Computed values

crystal; case; functional; remark; min. Si-Ni bond distance [angstrom]; longest Si-Ni bond distance [angstrom]; bond distance R(Si–Si) [angstrom]; Si(surface)-Al(adsorbate) bond distance [angstrom]
bare, unpassivated NiSi(010) (space group No. 62, Pnma setting, b shortest); "surface Si atom (bonded to 4 Ni and Si, and to Al of the adsorbate; 0.2 Å above the adsorbate-free surface's top heavy atom) beside intact adsorbed AlCl3, coverage 0.89 × 10¹⁴ cm⁻²"; r²SCAN+rVV10; "the thin slab distorts; the surface is metastable, as it has a lower form"; 2.29; 2.47; 2.50; 2.46